DFT results

Pt$_3$PdSi$_4$ [Pm] | DFT-PBE | crystal density 10.91 g cm⁻³ | ⟨d$_{NN}$⟩ 2.441 Å | a-axis length 5.632 Å | lattice constant b 3.604 Å | lattice parameter c 6.026 Å | β angle of the conventional unit cell 90.09 deg
zinc-blende AlP [F-43m], -1.5% uniaxial strain along [110] | DFT-PBEsol | crystal density 2.371 g cm⁻³ | ⟨d$_{NN}$⟩ 2.358 Å | shortest Al nearest-neighbour distance 2.358 Å | largest Al–ligand distance in the first coordination shell 2.367 Å | average transverse strain 0.390 % [experiment: unstrained AlP (cubic, F-43m): density = 2.4 g/cm³ (300 K)]
tetragonal monostrontium ruthenate [I4/mcm] | DFT-PBE | crystal density 6.347 g cm⁻³ | ⟨d$_{NN}$⟩ 2.113 Å | a-axis length 5.555 Å | lattice parameter c 8.026 Å | ⟨d⟩ from the Ru site to its 6 NNs 2.001 Å [experiment: SrRuO3 (orthorhombic, Pnma): density = 6.484 g/cm³]
CuNa$_4$O$_3$ [Cc] | DFT-r2SCAN | crystal density 2.998 g cm⁻³ | ⟨d$_{NN}$⟩ 2.078 Å | a-axis length 5.441 Å | lattice constant b 14.90 Å | lattice parameter c 5.627 Å | β angle of the conventional unit cell 98.89 deg
LiMnSb2 [P4/nmm] | DFT-PBEsol | crystal density 6.004 g cm⁻³ | ⟨d$_{NN}$⟩ 2.812 Å | a-axis length 4.167 Å | lattice parameter c 9.728 Å | ⟨d⟩ from the Li site to its 12 NNs 3.143 Å
ScAgTe$_2$ [P4/mmm], at p = 1 GPa | DFT-PBE | crystal density 6.545 g cm⁻³ | ⟨d$_{NN}$⟩ 2.954 Å | shortest Ag–X distance (X any atom) 2.954 Å
FeNaS$_2$ [P4$_1$2$_1$2] | DFT-PBEsol | crystal density 2.822 g cm⁻³ | ⟨d$_{NN}$⟩ 2.319 Å | a-axis length 6.061 Å | lattice parameter c 9.159 Å | ⟨d⟩ from the S site to its 2 NNs 2.172 Å
CdHgCo$_2$ [Fm-3m] | DFT-PBE (remark: not the ground state) | crystal density 11.45 g cm⁻³ | ⟨d$_{NN}$⟩ 2.727 Å | a-axis length 6.298 Å | ⟨d⟩ from the Co site to its 8 NNs 2.727 Å
L21 AlFe$_2$Nb | DFT-PBE | crystal density 7.456 g cm⁻³ | ⟨d$_{NN}$⟩ 2.559 Å | a-axis length 5.909 Å | ⟨d⟩ from the Nb site to its 8 NNs 2.559 Å
Zn$_4$PbS$_5$ [R3m] | DFT-PBEsol | crystal density 4.861 g cm⁻³ | ⟨d$_{NN}$⟩ 2.365 Å | a-axis length 3.831 Å | lattice parameter c 50.72 Å | ⟨d⟩ from the Pb site to its 4 NNs 2.796 Å
Mg3Cd3S5Se [P3m1] | DFT-r2SCAN | crystal density 3.655 g cm⁻³ | ⟨d$_{NN}$⟩ 2.497 Å | a-axis length 4.110 Å | lattice parameter c 20.17 Å | ⟨d⟩ from the Cd site to its 4 NNs 2.554 Å
In$_6$SbAs$_5$ [P3m1] | DFT-r2SCAN | crystal density 5.539 g cm⁻³ | ⟨d$_{NN}$⟩ 2.657 Å | a-axis length 4.373 Å | lattice parameter c 21.45 Å | ⟨d⟩ from the Sb site to its 4 NNs 2.781 Å
GaCd$_2$CuS$_4$ [Cm] | DFT-PBE | crystal density 4.460 g cm⁻³ | ⟨d$_{NN}$⟩ 2.380 Å | a-axis length 13.36 Å | lattice constant b 3.979 Å | lattice parameter c 6.910 Å | β angle of the conventional unit cell 99.54 deg
Ta$_6$CN$_2$ [P-31c] | DFT-r2SCAN | crystal density 15.43 g cm⁻³ | ⟨d$_{NN}$⟩ 2.164 Å | a-axis length 5.329 Å | lattice parameter c 9.853 Å
MgCu6O7 [C2/m] | DFT-PBEsol | crystal density 6.698 g cm⁻³ | ⟨d$_{NN}$⟩ 2.075 Å | a-axis length 12.81 Å | lattice constant b 2.979 Å | lattice parameter c 7.243 Å | β angle of the conventional unit cell 111.8 deg
half-Heusler CuMgSb, +0.75% (001) biaxial strain | DFT-PBEsol | crystal density 5.886 g cm⁻³ | ⟨d$_{NN}$⟩ 2.678 Å | shortest Mg nearest-neighbour distance 2.678 Å | largest Mg–ligand distance in the first coordination shell 2.678 Å | out-of-plane strain ε$_⊥$ for the (001) orientation -0.625 %
SnS2 [I-42d] | PBE+D3(BJ) | crystal density 3.825 g cm⁻³ | ⟨d$_{NN}$⟩ 2.422 Å | a-axis length 5.503 Å | lattice parameter c 10.48 Å | shortest Sn–X distance (X any atom) 2.422 Å [experiment: SnS2 (hexagonal, P-3m1): density = 4.5 g/cm³]
Ta$_2$W [Fmmm] | DFT-PBEsol | crystal density 17.86 g cm⁻³ | ⟨d$_{NN}$⟩ 2.753 Å | a-axis length 3.220 Å | lattice constant b 4.619 Å | lattice parameter c 13.65 Å | ⟨d⟩ from the Ta site to its 8 NNs 2.810 Å
BAl$_5$N$_6$ [R32] | DFT-PBE | crystal density 3.231 g cm⁻³ | ⟨d$_{NN}$⟩ 1.737 Å | a-axis length 5.404 Å | lattice parameter c 14.01 Å | ⟨d⟩ from the B site to its 5 NNs 1.975 Å
MgAl2ZrO6 [R32] | DFT-PBE | crystal density 4.557 g cm⁻³ | ⟨d$_{NN}$⟩ 1.924 Å | a-axis length 5.147 Å | lattice parameter c 12.65 Å | ⟨d⟩ from the Mg site to its 3 NNs 2.013 Å
In3B5N8 [P3m1] | r²SCAN+D3(BJ) | crystal density 4.668 g cm⁻³ | ⟨d$_{NN}$⟩ 1.798 Å | a-axis length 2.642 Å | lattice parameter c 30.04 Å | average first-shell bond length around the In site 2.268 Å
HfVO4 [Pmc21] | DFT-PBEsol | crystal density 4.680 g cm⁻³ | ⟨d$_{NN}$⟩ 1.864 Å | a-axis length 3.844 Å | lattice constant b 9.164 Å | lattice parameter c 5.912 Å | ⟨d⟩ from the Hf site to its 5 NNs 2.007 Å
sodium metagermanate [Cmc2$_1$], at p = 20 GPa | DFT-r2SCAN | crystal density 4.693 g cm⁻³ | ⟨d$_{NN}$⟩ 1.878 Å | shortest Ge nearest-neighbour distance 1.719 Å | largest Ge–ligand distance in the first coordination shell 1.847 Å | volumetric change -28.29 % [experiment: Na2GeO3 (orthorhombic, Cmc21) at ambient pressure: density = 3.31 g/cm³]
chalcopyrite zinc tin diarsenide [I-42d] | DFT-PBEsol | crystal density 5.526 g cm⁻³ | ⟨d$_{NN}$⟩ 2.495 Å | a-axis length 5.845 Å | lattice parameter c 11.75 Å | ⟨d⟩ from the As site to its 4 NNs 2.538 Å [experiment: density = 5.53 g/cm³ (298 K, pycnometry), a = 5.852, c = 11.705 Å (tetragonal)]
NbAuAg$_2$O$_4$ [P-6m2] | DFT-PBE | crystal density 7.846 g cm⁻³ | ⟨d$_{NN}$⟩ 2.099 Å | a-axis length 3.608 Å | lattice parameter c 10.70 Å | ⟨d⟩ from the Ag site to its 3 NNs 2.430 Å
PtNiAsI [P3m1] | DFT-PBE | crystal density 9.364 g cm⁻³ | ⟨d$_{NN}$⟩ 2.579 Å | a-axis length 3.815 Å | ⟨d⟩ from the Ni site to its 7 NNs 2.618 Å
TiSeTe [P-6m2] | PBE+D3(BJ) | crystal density 6.050 g cm⁻³ | ⟨d$_{NN}$⟩ 2.668 Å | a-axis length 3.534 Å | lattice parameter c 12.92 Å | ⟨d⟩ from the Ti site to its 6 NNs 2.668 Å [experiment: TiSeTe (CdI2 type, P-3m1): density = 5.79 g/cm³ (X-ray diffraction)]
RuBiO$_3$ [R3c] | DFT-PBE | crystal density 9.640 g cm⁻³ | ⟨d$_{NN}$⟩ 2.128 Å | a-axis length 5.794 Å | lattice parameter c 12.73 Å | ⟨d⟩ from the Ru site to its 6 NNs 2.071 Å
hcp Al [P63/mmc] | DFT-PBE | crystal density 2.692 g cm⁻³ | ⟨d$_{NN}$⟩ 2.838 Å | a-axis length 2.838 Å | lattice parameter c 4.772 Å | ⟨d⟩ from the Al site to its 12 NNs 2.866 Å [experiment: Al (Fm-3m): density = 2.6989 g/cm³ (293 K, 99.996% purity)]
TiZrPbSrO$_6$ [Pmm2] | DFT-PBEsol | crystal density 6.603 g cm⁻³ | ⟨d$_{NN}$⟩ 2.055 Å | a-axis length 5.625 Å | lattice constant b 5.652 Å | lattice parameter c 4.191 Å | ⟨d⟩ from the Pb site to its 12 NNs 2.908 Å
TaTiO$_4$ [Cmc2$_1$], at p = 5 GPa | DFT-PBEsol | crystal density 7.202 g cm⁻³ | ⟨d$_{NN}$⟩ 1.942 Å | ⟨d⟩ from the Ti site to its 7 NNs 2.120 Å
Gd$_2$SeTe [R-3m] | DFT-PBEsol | crystal density 8.203 g cm⁻³ | ⟨d$_{NN}$⟩ 2.925 Å | a-axis length 4.183 Å | lattice parameter c 20.89 Å | ⟨d⟩ from the Te site to its 6 NNs 3.092 Å